Simulation summary

Q: What does optB86b-vdW give for Sn<sub>2</sub>S<sub>3</sub>Se (Imm2) (+1.5% biaxial strain in the (001) plane, other dimensions held)?
A: The calculated E<sub>g</sub>^dir is 0.786 eV.

Q: What does AM05 give for L21 MnRh<sub>2</sub>Ge?
A: The density of states within about 0.2 eV of the Fermi energy is 0.520 states/eV per atom, the mean carrier speed at the Fermi energy is 3.726 10⁵ m/s, the degree of spin polarisation around E<sub>F</sub> is 4.26 % and the max. atomic spin moment m<sub>s</sub> is 3.605 μ_B.

Q: What does DFT (PBEsol) give for Ga<sub>3</sub>AlAs<sub>4</sub> (Pmm2) (on the lattice of Ga3AlP4)?
A: The average nearest-neighbor distance ⟨d<sub>NN</sub>⟩ is 2.357 Å and the average As-site bond length (4 nearest neighbors) is 2.358 Å.

Task: estimate the PBE+D3 result for Ga<sub>2</sub>PBi (R3m).
Answer: density of states within about 0.2 eV of the Fermi energy 0.165 states/eV per atom and mean carrier speed at the Fermi energy 4.406 10⁵ m/s

As measured, CaF2 (Fm-3m) has a smallest direct gap of 11.7 eV (fluorite, single crystal, Γ15-Γ1 interband transition, above exciton peak, reflection spectra).
Q: What does GW (G0W0@PBE) give for CaF<sub>2</sub> (Fm-3m)?
A: The calculated E<sub>g</sub>^dir is 10.63 eV.

Task: estimate the HSE06 hybrid DFT result for Ru4SiGe3 (R3).
Answer: calculated E<sub>g</sub>^dir 0.821 eV

Q: What does BLYP give for Pt?
A: The N(E<sub>F</sub>) is 2.295 states/eV per atom and the mean carrier speed at the Fermi energy is 3.558 10⁵ m/s.

Q: What does DFT-LDA give for Sr2ZrSnO6 (Amm2) (remark: doubtful: it includes the strain energy of another functional's geometry)?
A: The formation energy per atom is -3.18 eV per atom.